PBE+D3 run on Cu3AuBr4 (space group I4/mmm) (remark: doubtful: it includes the strain energy of another functional's geometry) finished: enthalpy of formation = -0.1 eV/atom
LDA run on Cu finished: B_0 = 186 GPa; vs experiment: bulk modulus = 137 GPa (fcc, 298 K)
LDA run on Pd2HgCoO4 (space group C2/m) finished: volume per atom = 12 Å^3/atom
r²SCAN run on In2AlGaP3As (space group Pmm2), at 1 GPa finished: lowest zone-center optical phonon frequency (negative if imaginary) = 67.41 cm^-1, mean high-frequency relative permittivity = 9.280, orientationally averaged refractive index in the long-wavelength limit = 3.046
PBEsol run on Ag2SO4 (space group Fddd), at the lattice parameters of Na2SO4 (remark: without LO-TO splitting) finished: top zone-centre optical mode = 1038 cm^-1
PBEsol run on ordered Zr0.5Ti0.5CoP (space group P-4m2) finished: static dielectric constant κ = 28
PBE run on 6H-SiC (space group P63mc), started as P63mc (form 2) (remark: doubtful: it includes the strain energy of another functional's geometry) finished: ΔE relative to P63mc (form 1) = -0.03 meV/atom
PET-OMat-S (machine-learned potential) run on LaIr3GeSi (space group P6/mmm) finished: enthalpy of formation = -0.8 eV/atom
MACE-MPA-0+D3(BJ) (machine-learned potential) run on B20 RuGe finished: volume per atom = 14 Å^3/atom
PBEsol run on D019 Fe3Sn (space group P63/mmc), spins ferromagnetic finished: N(E) within ~0.2 eV of E_F = 0.647 states/eV per atom, near-E_F spin polarization = -2.91 %, maximum site-projected spin moment = 2.348 μ_B; vs experiment: Fe3Sn (D0_19, P63/mmc): ordered moment = 2.27 μB (for Fe, 77 K)
PBE run on Ga2AlN3 (space group P3m1), +2% biaxial strain in the (0001) plane finished: conduction-band effective mass = 0.18 m₀
AM05 run on AlBN2 (space group P3m1) finished: mean high-frequency relative permittivity = 4.946, orientationally averaged refractive index in the long-wavelength limit = 2.224, Δn (n_e − n_o) = -0.002
PBE run on GeZrO3 (space group Pm-3m) finished: B_0 = 159 GPa
rVV10 run on NbSn2S6 (space group P-3m1), under 4 GPa pressure finished: dilatation ΔV/V = -8.025 %
PBE run on antiperovskite Sr3NSb finished: lowest zone-center optical phonon frequency (negative if imaginary) = 73.90 cm^-1
PBEsol run on ordered CuIn0.5Ga0.5S2 (space group I-4) finished: mass per unit volume = 4.679 g/cm^3, average nearest-neighbor distance = 2.304 angstrom, a = 5.379 angstrom, unit cell dimension c = 10.79 angstrom, average distance from the In site to its 4 nearest neighbors = 2.475 angstrom